MgHgTe2 (I-42d), temperature: 300, mass of: Hg, mass: 9.0 by Boltzmann equation in r²SCAN+rVV10, with Hg's mass set to 9 -> orientation-averaged phonon thermal conductivity at 300 K from the Boltzmann transport equation using r²SCAN and a modified mass for one element 2.56 W m-1 K-1, r2SCAN Boltzmann-transport lattice thermal conductivity κ_l along the best-conducting direction at 300 K after mass substitution on one element 2.63 W m-1 K-1, lattice thermal conductivity along the least conductive direction at 300 K (BTE, r2SCAN, one element's atomic mass modified) 2.41 W m-1 K-1, κ_L,max/κ_L,min at 300 K (r²SCAN, BTE, mass of one element modified) 1.09, direction-averaged κ_L at 300 K without isotope scattering (r2SCAN phonon BTE, modified atomic mass for one element) 2.58 W m-1 K-1, mean phonon Γ/ω at 300 K (r2SCAN BTE, atomic mass of one species altered) 7.17 %
hexagonal samarium orthophosphate by the static χ⁽²⁾, static, by perturbation theory -> maximum co-polarised NLO coefficient d in the static limit 0.00 pm/V, powder-averaged static SHG coefficient 0.00 pm/V
CdCu2S2Se2Si (C2), temperature: 300, mass of: Cd, mass: 65.4 by Boltzmann equation in r²SCAN, with Cd's mass set to 65.4 -> relative coherence contribution to the lattice thermal conductivity at 300 K (BTE, r2SCAN, one element's mass changed) 3.15 %, 4-phonon to total scattering rate ratio τ_4ph⁻¹/τ_tot⁻¹ for heat-carrying modes with one element's mass rescaled (phonon BTE, r2SCAN, 300 K) 14.6 %, phonon MFP at 50% κ_L accumulation at 300 K from the r2SCAN BTE with the atomic mass of one element modified 111.9 nm, a-axis lattice thermal conductivity κ_lat at 300 K with mass substitution on one element (r2SCAN, phonon BTE) 3.29 W m-1 K-1, b-direction κ_ph at 300 K from the Peierls–Boltzmann equation at the r²SCAN level, with one element assigned a different atomic mass 3.49 W m-1 K-1, κ_ph ∥ c (300 K, phonon BTE, DFT-r2SCAN, modified mass for one element) 3.65 W m-1 K-1
ScSbS3 (P21/m) by r2SCAN -> r2SCAN electron-phonon coupling constant λ at a doping of 0.05 electrons per atom 0.52, logarithmic average phonon frequency ω_log at a doping of 0.05 electrons per atom in r2SCAN 13.9 meV, anisotropic T_c at a doping of 0.05 electrons per atom (r2SCAN) 2.1 K, superconducting critical temperature T_c with 0.05 added electrons per atom in r2SCAN 1.9 K